Computed values

Crystal & System & Functional & Remark & Ionic polarization from formal charges [μC/cm²] \\
\hline
Ruddlesden-Popper phase Sr5Ti4O13 & (001) film clamped to the lattice of SrMoO3, space group Cmc21, the ideal Ruddlesden-Popper cell's axes a ≤ b & r2SCAN+rVV10 & not checked against measurements; the cell is polar, so this may be a frozen ferroelectric's response & 16.0 \\
perovskite cell of 4 SrTiO3 units with co-substitution of 1 Sr by La and 1 Ti by Al & lowest arrangement found, (111) film clamped to the lattice of SrRuO3, space group P1, pseudocubic axes a ≤ b ≤ c & r2SCAN+rVV10 & not checked against measurements; functionals disagree on how polar it is; for one orientation of the dopants; the cell is polar, so this may be a frozen ferroelectric's response; omits the quantum motion that keeps real SrTiO3 non-polar; includes local shifts around the defects & 3.1 \\
KNbO3 with the perovskite structure & unstressed R3m structure, pseudo-cubic axes ordered a ≤ b ≤ c & r2SCAN+rVV10 & not checked against measurements; the cell is polar, so this may be a frozen ferroelectric's response; one mode may be slightly unstable & 25.5 \\
rutile TiO2 with 1 Er for Ti and 1 Ta for Ti in 8 formula units & lowest arrangement found, stress-free, space group Cm, the ideal rutile cell's axes a ≤ b & DFT-LDA & not checked against measurements; the cell is polar, so this may be a frozen ferroelectric's response; undoped rutile TiO2 comes out much too soft; includes local shifts around the defects & 3.0 \\
SrTiO3 with the perovskite structure & epitaxial (111) film, -1% in-plane biaxial strain, P-1 symmetry, axes apc ≤ bpc ≤ cpc & DFT-LDA & not checked against measurements; functionals disagree on whether it's polar; the soft mode is very sensitive to the pseudopotentials; omits the quantum motion that keeps real SrTiO3 non-polar & 0.0 \\
perovskite SrTiO3 with 1 Al for Ti and 1 interstitial H in 8 formula units & lowest arrangement found, stress-free, space group P1, pseudocubic axes a ≤ b ≤ c & r2SCAN+rVV10 & not checked against measurements; the cell is polar, so this may be a frozen ferroelectric's response; omits the quantum motion that keeps real SrTiO3 non-polar; includes local shifts around the defects & 9.5 \\
Zr-doped Sr3Ti2O7 (Ruddlesden-Popper phase, 2 Ti replaced per 2 formula units) & lowest arrangement found, stress-free, space group P21/m, the ideal Ruddlesden-Popper cell's axes a ≤ b & r2SCAN+rVV10 & not checked against measurements; functionals disagree on whether it's polar; its symmetry isn't settled; includes local shifts around the defects & 0.0 \\
perovskite CaTiO3 with 6 Ti replaced by Hf in a supercell of 8 formula units & single SQS, zero stress, space group P1, pseudocubic axes with a ≤ b ≤ c & DFT-LDA & not checked against measurements; the cell is polar, so this may be a frozen ferroelectric's response; includes local shifts around the defects & 5.0 \\
rutile TiO2 with 2 Ga for Ti and 1 O vacancy in 8 formula units & lowest arrangement found, (110) film at +2% biaxial strain, space group P1, the ideal rutile cell's axes a ≤ b & DFT-LDA & not checked against measurements; for one orientation of the dopants; the cell is polar, so this may be a frozen ferroelectric's response; undoped rutile TiO2 comes out much too soft; includes local shifts around the defects & 14.1 \\
SrTiO3 perovskite with 2 Gd on Sr sites and 1 strontium vacancy per 4 f.u. & lowest-energy configuration found, zero stress, space group Pm, pseudocubic axes with a ≤ b ≤ c & DFT-LDA & not checked against measurements; the cell is polar, so this may be a frozen ferroelectric's response; omits the quantum motion that keeps real SrTiO3 non-polar; includes local shifts around the defects & 27.8 \\
superlattice of alternating rutile TiO2 and SnO2 layers in the (100) orientation & repeat unit of 3 + 3 cation layers, cell fully relaxed in P2, parent rutile coordinate system & GGA-PBEsol & not checked against measurements; the cell is polar, so this may be a frozen ferroelectric's response; undoped rutile TiO2 comes out much too soft & 17.8 \\
perovskite cell of 8 BaTiO3 units with co-substitution of 1 Ti by Al and 1 O by F & stress-free monoclinic Cm phase, most stable ordering found, pseudocubic frame with a ≤ b ≤ c & GGA-PBEsol & not checked against measurements; the cell is polar, so this may be a frozen ferroelectric's response; includes local shifts around the defects & 18.5 \\
KTaO3 with the perovskite structure & P4mm film in (001) orientation, strained -1% along both in-plane directions, a ≤ b in the pseudocubic basis & DFT-LDA & not checked against measurements; functionals disagree on how polar it is; the cell is polar, so this may be a frozen ferroelectric's response; the soft mode is very sensitive to the pseudopotentials & 4.3 \\
anatase cell of 16 TiO2 units with 2 Sc and 1 W occupying Ti positions & lowest-energy configuration in the search, zero-stress geometry, symmetry P-4m2, a ≤ b along the parent anatase axes & r2SCAN+rVV10 & not checked against measurements; functionals give different space groups; includes local shifts around the defects & 0.0 \\
rutile TiO2 with 1 Al for Ti and 1 Ta for Ti in 8 formula units & lowest arrangement found, (001) film at 0% biaxial strain, space group Cm, the ideal rutile cell's axes a ≤ b & DFT-LDA & not checked against measurements; the cell is polar, so this may be a frozen ferroelectric's response; undoped rutile TiO2 comes out much too soft; includes local shifts around the defects & 6.7 \\
(Ca + Ta)-doped rutile TiO2 (16-f.u. cell, Ti sites substituted with 1 Ca and 2 Ta) & most stable ordering identified (P1), optimized at zero stress, undistorted rutile axes labeled so that a ≤ b & GGA-PBEsol & not checked against measurements; the rutile cell can't hold a distortion that may lower it; functionals disagree on how polar it is; the cell is polar, so this may be a frozen ferroelectric's response; undoped rutile TiO2 comes out much too soft; includes local shifts around the defects & 10.2 \\
anatase-type TiO2 doped with 1 Ti-site La and 1 O-site F per 16 formula units & lowest-energy configuration found, zero stress, space group Pm, axes of the ideal anatase cell with a ≤ b & GGA-PBEsol & not checked against measurements; the cell is polar, so this may be a frozen ferroelectric's response; includes local shifts around the defects & 2.9 \\
rutile TiO2 supercell (12 formula units) containing 1 oxygen vacancy and 1 Pb substituting for Ti & lowest-energy configuration found, zero stress, space group Pm, axes of the ideal rutile cell with a ≤ b & GGA-PBEsol & not checked against measurements; the rutile cell is partly reconstructed; the rutile cell can't hold a distortion that may lower it; the cell is polar, so this may be a frozen ferroelectric's response; undoped rutile TiO2 comes out much too soft; includes local shifts around the defects & 16.0 \\
TiO2 in the rutile structure with Sn occupying 1 of the Ti sites in 8 formula units & (101) film coherently strained to MoO2, space group P1, axes of the ideal rutile cell & GGA-PBEsol & not checked against measurements; for one orientation of the dopants; the cell is polar, so this may be a frozen ferroelectric's response; undoped rutile TiO2 comes out much too soft; includes local shifts around the defects & 6.6 \\
anatase cell of 16 TiO2 units with 1 Be and 2 Ta occupying Ti positions & most stable of the configurations tested, unstressed, P1 space group, axes in the ideal anatase setting with a ≤ b & DFT-LDA & not checked against measurements; the cell is polar, so this may be a frozen ferroelectric's response; includes local shifts around the defects & 5.8 \\
TiO2 in the rutile structure with Si occupying 1 of the Ti sites in 8 formula units & (101) film coherently strained to SnO2, space group P1, axes of the ideal rutile cell & r2SCAN+rVV10 & not checked against measurements; the cell is polar, so this may be a frozen ferroelectric's response; undoped rutile TiO2 comes out much too soft; includes local shifts around the defects & 4.9 \\